Calculated properties

## Li3Au4Al (I4/mmm)
r2SCAN meta-GGA results
absorption cross section per particle volume (C_abs/V) for a small sphere immersed in water, 400 to 700 nm: 13 μm²/μm³
absorption cross section per particle volume (C_abs/V) for a small sphere immersed in water, 700 to 1350 nm: 2.7 μm²/μm³

## InK6O4 (P63mc, hexagonal)
r2SCAN meta-GGA results
reflectance at a wavelength of 450 nm: 4 %
reflectance at a wavelength of 550 nm: 4 %
reflectance at a wavelength of 633 nm: 1 %
reflectance at a wavelength of 650 nm: 1 %

## Cs3CrBr6 (P21/c)
HSE06 hybrid DFT results
calculated Eg: 3.30 eV

## LiFeVP2O8F2 (P1, triclinic)
r2SCAN+U results
total magnetic moment per atom: 0.00 μ_B/atom

## Rh4MgLa (F-43m, cubic)
r2SCAN meta-GGA results
remark: metallic, and in good metals electrons carry most of the heat
electronic thermal conductivity from the Wiedemann–Franz law at 300 K: 14 W/m·K
B/G ratio: 3.75
longitudinal acoustic velocity: 4.75 km/s
shear-wave speed cs: 2.11 km/s
mean acoustic wave velocity: 2.38 km/s
θD: 273 K
κph,min: 0.74 W/m·K

## In3La9C2 (P-3m1, trigonal)
r2SCAN meta-GGA results
E_f: -0.48 eV/atom

## Ga3IrBa2 (P63/mmc, hexagonal)
r2SCAN meta-GGA results
absorption cross section per particle volume (C_abs/V) for a small sphere immersed in water, 400 to 700 nm: 18 μm²/μm³
absorption cross section per particle volume (C_abs/V) for a small sphere immersed in water, 700 to 1350 nm: 7.4 μm²/μm³

## Al2AuPd2 (Cmc21, orthorhombic)
r2SCAN meta-GGA results
E_f: -0.66 eV/atom

## TaSe2 (C2/m, monoclinic)
r2SCAN+rVV10 results
absorption cross section per particle volume (C_abs/V) for a small sphere immersed in water, 400 to 700 nm: 21 μm²/μm³
absorption cross section per particle volume (C_abs/V) for a small sphere immersed in water, 700 to 1350 nm: 5.6 μm²/μm³

## WSc2Si2 (P4/mbm, tetragonal)
r2SCAN meta-GGA results
elastic shear modulus: 102 GPa
Young's modulus: 246 GPa
ν: 0.21
density: 6.43 g/cm^3
K: 137 GPa
universal anisotropy index (5G_V/GR + KV/KR − 6): 0.26

## FeS2O6 (P-1, triclinic)
r2SCAN+U shifted to the HSE06 gap results
589 nm refractive index along an indicatrix axis inclined at 24° to a: 1.62
index of refraction at 35° to the b-axis for a wavelength of 589 nm: 1.73
refractive index at 589 nm at 49° to the c axis: 1.76

## La2BiCuSe5 (Cmc21)
r2SCAN+rVV10 results
average QTAIM charge of La: 1.83 e
average QTAIM charge of Bi: 1.14 e
average QTAIM charge of Cu: 0.35 e
average QTAIM charge of Se: -1.03 e

## ZnCo4Sc5 (P4/mmm, tetragonal)
r2SCAN meta-GGA results
atomic volume: 16.2 Å3/atom

## NpSc3Tl3Se8 (R-3m, rhombohedral)
r2SCAN+rVV10 results
total magnetic moment per atom: 0.00 μ_B/atom

## Pd2Ba3O7 (I4/mmm, tetragonal)
r2SCAN meta-GGA results
ε″ (interband, 3 eV): 2.9
ε″ (interband, 5 eV): 1.3

## Pd3Ca2O8 (R-3m, rhombohedral)
r2SCAN meta-GGA results
hole eff. mass (ab plane): 8.0 mₑ
hole eff. mass (c direction): 3.2 mₑ